First-principles data

According to DFT (PBEsol), neutral C at an interstitial site (C_i) in hexagonal Cr6ZrGe6 in P6/mmm (39-atom cell) has a density of states N(E) averaged over approximately EF ± 0.4 eV of 0.833 states/eV per atom. According to DFT (PBEsol), a neutral Pd vacancy in FePt6Pd in P4/mmm (32-atom cell) has a density of states N(E) averaged over approximately EF ± 0.4 eV of 1.055 states/eV per atom, a spin polarisation near the Fermi level of -7.41 % and a maximum local spin moment of 3.307 μB. According to PET-OMat-S (machine-learned potential), tetragonal Co4MgGe6 in I-42m has a cell volume per atom of 15.0 A^3/atom. At the DFT-LDA level, Ga substituting for Ge (next to 6 Ni and 3 Pd) in PdNiGe in P31m (1 in 9) (remark: doubtful: it includes the strain energy of another functional's geometry) shows a ΔE_sub of 0.23 eV. According to EAM (force field), orthorhombic AgAu2(100) in Pnma (5.8 Å film) has a specific surface energy of 1.16 J/m^2. At the HSE06 hybrid DFT level, hexagonal dipotassium ditelluride(11-20) in P6_3/mmc (13.9 Å film) shows a theoretical minimum direct energy gap of 1.525 eV. At the r2SCAN meta-GGA level, Bi substituting for Te (site 1 of 5) in Ge8SSe2Te5 in P1 (1 in 10) (remark: doubtful: the cells may differ in a second way, such as a distortion that only some of them made, so their differences needn't come from the stated change) shows a lattice parameter along the a axis of 4.143 angstrom, a lattice constant b of 7.189 angstrom, a c of 15.68 angstrom, an average of the 6 shortest interatomic distances from the doping site of 2.999 angstrom and a lattice volume change on a per-atom basis of 1.929 %. According to SevenNet-0 (machine-learned potential), neutral Ru on the Y site (Ru_Y) (12-fold site) in trigonal Ga2RuY6 in P31m (27-atom cell, from the pure elements) (remark: doubtful: it relaxed to a cell whose proportions differ from the given one's by over 8%) has a formation energy of 0.61 eV. According to HSE12s, tetragonal AlW4Ta5(110) in P4/mmm (4.6 Å film) (remark: doubtful: it includes the strain energy of another functional's geometry) has a specific surface energy of 3.00 J/m^2. According to PET-OMAD-S (machine-learned potential), Zr on the Nb site (Zr_Nb) in tetragonal Nb2Ge in I4/mcm (1 in 16) has a ΔE_sub of -0.45 eV. According to HSEsol, orthorhombic NiCoB(010) in Fdd2 (6.9 Å film) has a theoretical Eg of 0.00 eV. At the SG4 level, Pb on the Zr site (Pb_Zr) (14-fold site) in orthorhombic AlZr3N in Cmcm (8.33% Pb) shows a density of states N(E) averaged over approximately EF ± 0.4 eV of 0.567 states/eV per atom. According to r2SCAN+rVV10, a two-dimensional (2D) nanosheet of trigonal ZnSnSSe in P3m1 (1 layer) (remark: doubtful) has an ionisation energy of 5.82 eV. According to r2SCAN meta-GGA, cubic CrNb3 in Fm-3m has a lattice parameter along the a axis of 6.381 angstrom, a theoretical density of 8.454 g/cm3, an average nearest-neighbor distance of 2.763 angstrom and an average distance between Nb and its 8 nearest neighbours of 2.763 angstrom. When undoped GeS2 (phase not stated) is measured, the band gap is 3.4 eV. According to HSE06 hybrid DFT, In on the Ge site (In_Ge) (site 1 of 2) in orthorhombic germanium(IV) sulfide in Fdd2 (1 in 12) has a theoretical widest gap in the density of states around EF of 3.209 eV, a theoretical highest occupied to lowest unoccupied eigenvalue gap of 0.000 eV, a total magnetization of the cell of 1 μB and a maximum local spin moment of 0.130 μB. According to AM05, orthorhombic ordered Rb0.5Li0.5HBr2 in I222 has a cell volume per atom of 28.8 A^3/atom. At the vdW-DF3-opt1 level, hexagonal Cu2Ta(11-20) in P6/mmm (8.4 Å film) shows a density of states N(E) averaged over approximately EF ± 0.2 eV of 0.882 states/eV per atom. According to BLYP, A15 Mo3Ge has a density of states N(E) averaged over approximately EF ± 0.4 eV of 0.519 states/eV per atom. According to r2SCAN meta-GGA, trigonal Ga2Ni2YMg(10-10) in P-3m1 (7.2 Å film) has a work function φ of 3.96 eV. At the r2SCAN+D3(BJ) level, a two-dimensional (2D) nanosheet of 1T-hafnium disulphide (3 layers) shows an electron affinity χ of 5.12 eV. According to rVV10, trigonal CuAs2Se in P3m1 has a density of states N(E) averaged over approximately EF ± 0.2 eV of 0.469 states/eV per atom and an avg. Fermi velocity vF of 4.831 10⁵ m/s. According to r2SCAN+D3(BJ), a neutral Sn-site vacancy (V_Sn) (site 3 of 5) in orthorhombic Sn7CdO8 in Amm2 (32-atom cell, from the pure elements) has a formation energy of 2.18 eV. At the DFT (PBEsol) level, tetragonal Pt12FeV3 in P4/mmm shows a density of states N(E) averaged over approximately EF ± 0.4 eV of 1.110 states/eV per atom, a spin polarisation near the Fermi level of 24.66 %, a Hill-averaged shear modulus GH of 118.3 GPa, a modulus of elasticity (Hill average) of 309.8 GPa, a C11 of 387.3 GPa and a C12 of 211.7 GPa. According to HSE06 hybrid DFT, the (010) surface of Ga4P3Sb in Cm (5.9 Å film) has a theoretical minimum direct energy gap of 1.039 eV. According to r2SCAN+rVV10, monoclinic CuNiZr2(010) in P2_1/m (4.1 Å film) has a specific surface energy of 2.07 J/m^2. According to HSE12, hexagonal Fe2Mg in P6_3/mmc has a net magnetization of 1.79 μB/atom. According to HSE06 hybrid DFT, a neutral Nb-site vacancy (V_Nb) in trigonal Nb2Ta4C3 in P31m (27-atom cell) has a density of states N(E) averaged over approximately EF ± 0.4 eV of 0.308 states/eV per atom. According to DFT (PBEsol), tetragonal Y3Ge2(100) in P4/mbm (11.3 Å film) has a density of states N(E) averaged over approximately EF ± 0.2 eV of 1.008 states/eV per atom. At the DFT-LDA level, triclinic ordered In0.25Al0.75Sb0.25As0.75 in P1 (remark: doubtful: it includes the strain energy of another functional's geometry) shows an enthalpy of mixing ΔH_mix from the Cm end members InAl3Sb4 and InAl3As4 of 19.79 meV atom⁻¹. According to HSE03, Si substituting for P (site 2 of 2) in P2WO8 in C2/m (1 in 8) (remark: doubtful) has a theoretical widest gap in the density of states around EF of 1.994 eV. According to DFT (PBEsol), rhombohedral In2Cu17 in R-3m has a lattice parameter along the a axis of 8.260 angstrom and a c of 12.33 angstrom. According to HSE06 hybrid DFT, Ga on the Ni site (Ga_Ni) in Cu3Au-type Ni3Mn (1 in 24) has a density of states N(E) averaged over approximately EF ± 0.4 eV of 0.229 states/eV per atom, a spin polarisation near the Fermi level of -13.90 % and a maximum local spin moment of 3.964 μB.